formula; case; theory; remark; Ir 4f7/2 XPS peak position on a Fermi-referenced binding-energy scale calibrated with one measured line [eV]; binding energy offset of the iridium 4f7/2 photoemission peak from the substrate's own peak [eV]
O-covered Ir(111) (0.25 ML, fcc sites, 2×2); "surface Ir atom (bonded to 9 Ir, and to Br of the adsorbate; 1.2 Å below the adsorbate-free surface's top heavy atom; one of 2 alike) beside reacted HBr (split into Br (on Ir) and H (on O)), surface coverage 0.98 nm⁻²"; PBEsol ΔSCF on r2SCAN+rVV10 geometries; other products may be lower; 60.34; -0.47